Relaxed structures from a DFT study of an interstitial O2 molecule in amorphous InGaZnO4 of low density (4.75 g/cm³)

They can include metastable forms and reference structures, such as a clean host or a free molecule. Learned potentials proposed many of the starting structures, and made any amorphous part.

A periodic cell (24 Ga, 24 In, 96 O and 24 Zn atoms), relaxed in r2SCAN:
168
Lattice="13.9776 0 0 0 13.9776 0 0 0 13.9776" pbc="T T T"
O 13.131 0.3 0.144
O 1.986 1.558 0.09
O 12.834 3.047 0.172
In 5.922 4.017 0.212
O 5.042 5.977 0.157
O 13.389 10.562 0.225
O 10.543 12.716 0.151
In 0.528 4.325 0.35
Zn 3.615 0.263 0.406
O 10.182 9.748 0.638
O 2.326 5.483 0.848
Ga 10.696 7.949 0.767
O 10.942 5.266 0.915
O 8.943 7.367 1
In 11.586 11.163 1.122
O 7.555 11.427 1.058
Ga 9.117 5.519 1.188
In 0.821 12.046 1.324
Zn 11.253 3.394 1.443
In 8.351 9.405 1.526
O 3.379 8.273 1.617
O 6.303 9.101 1.618
In 5.277 7.322 1.663
O 0.37 7.696 1.74
O 2.227 13.497 1.84
Ga 2.055 6.976 1.862
O 4.257 11.321 1.916
O 4.707 0.531 1.985
Ga 12.92 0.802 1.954
Ga 6.041 10.939 2.021
Zn 1.982 1.53 2.091
O 6.03 3.312 2.206
O 13.833 4.681 2.333
O 13.032 12.9 2.326
O 11.553 7.811 2.387
O 1.399 10.376 2.387
O 3.161 3.025 2.531
Ga 3.162 9.923 2.472
O 11.69 1.979 2.765
O 0.29 1.589 2.896
Ga 4.808 2.119 2.887
O 8.879 4.838 2.894
In 12.969 6.444 3.01
Zn 3.766 13.072 2.95
O 12.031 10.559 3.103
O 5.892 6.157 3.235
Zn 7.062 4.471 3.326
Zn 13.949 9.606 3.483
O 9.012 9.79 3.466
Ga 2.671 4.439 3.594
O 2.463 6.344 3.566
In 13.458 3.239 3.909
O 6.351 11.049 3.86
Ga 12.612 12.157 4.006
In 10.879 8.924 4.076
O 3.616 9.536 4.212
O 12.169 4.976 4.538
O 13.382 7.971 4.488
Zn 11.111 1.388 4.661
O 4.79 1.74 4.685
O 1.316 3.835 4.703
In 10.005 4.936 4.668
Ga 7.913 10.515 4.739
O 9.972 7.154 4.764
O 13.962 11.216 4.798
O 3.752 12.759 4.803
O 11.496 13.355 4.813
Ga 5.304 5.818 4.947
Zn 3.088 7.77 4.867
O 9.825 2.803 5.012
O 3.902 4.543 5.07
In 4.705 10.971 5.206
O 6.657 4.552 5.356
O 8.552 12.084 5.514
Zn 4.437 0.211 5.838
Zn 5.3 3.118 5.837
O 4.645 7.217 5.834
O 10.814 10.082 5.829
O 12.577 2.53 5.949
Zn 10.484 12.072 5.92
O 7.402 9.253 5.986
O 7.174 0.928 6.203
Zn 2.237 4.51 6.211
In 8.719 7.651 6.323
Zn 8.87 1.928 6.378
In 0.064 7.492 6.41
O 1.947 8.374 6.355
Zn 0.501 10.624 6.441
Zn 12.609 4.475 6.457
Ga 7.364 13.081 6.473
O 9.28 5.352 6.626
O 5.783 12.121 6.616
O 0.396 5.492 6.899
Zn 5.856 8.3 6.86
O 10.204 0.658 7.188
O 7.068 6.859 7.391
O 13.418 9.201 7.417
O 4.515 9.725 7.416
In 7.386 4.791 7.511
O 4.554 0.873 7.639
O 1.962 10.992 7.621
In 11.993 1.587 7.768
O 5.628 3.47 7.766
Ga 2.737 9.255 7.777
In 11.303 9.702 7.824
O 10.184 7.853 7.895
O 10.713 11.907 7.898
O 2.608 4.358 8.054
O 11.894 5.31 8.086
O 8.205 2.773 8.17
Ga 10.205 5.996 8.154
Zn 4.972 11.515 8.199
In 6.586 1.361 8.254
O 7.768 13.33 8.285
Ga 9.585 13.334 8.405
Ga 0.902 4.661 8.562
Zn 3.976 3.173 8.686
O 13.896 3.026 8.801
O 2.09 13.908 8.796
O 13.033 0.164 8.883
Ga 2.121 12.112 9.121
O 11.041 2.782 9.23
Ga 3.926 0.368 9.348
O 9.057 5.129 9.321
Zn 0.153 9.75 9.323
O 1.911 8.759 9.358
O 3.964 12.346 9.512
In 0.749 1.235 9.604
Ga 9.311 3.318 9.598
O 12.287 10.346 9.567
In 12.057 12.442 9.758
In 12.377 4.261 9.876
O 3.136 2.063 10.004
O 0.154 5.499 9.988
O 5.692 0.824 10.076
O 10.201 13.441 10.1
O 0.814 11.458 10.195
Zn 2.104 8.148 11.143
O 8.837 2.571 11.225
Zn 9.469 0.65 11.415
O 0.97 1.262 11.617
Zn 1.011 5.611 11.672
O 11.667 4.28 11.811
O 12.537 12.398 11.825
O 11.335 1.062 12.05
O 2.721 6.594 11.966
In 6.225 0.787 12.096
In 2.914 2.349 12.175
O 0.755 9.114 12.165
In 0.206 11.157 12.204
O 8.034 13.764 12.483
O 4.236 0.635 12.635
O 1.705 4.052 12.59
Ga 11.605 2.703 12.807
O 4.311 3.815 12.857
Ga 8.545 3.102 13.045
Ga 11.768 13.559 13.015
Ga 0.797 0.425 13.205
O 6.874 2.38 13.239
Zn 11.898 5.697 13.167
O 13.847 6.07 13.224
Ga 3.388 5.394 13.251
O 11.738 7.67 13.308
O 1.272 12.599 13.301
In 13.721 8.204 13.749
O 10.091 2.686 13.91
O 7.999 4.68 13.944
Zn 8.543 12.631 13.915
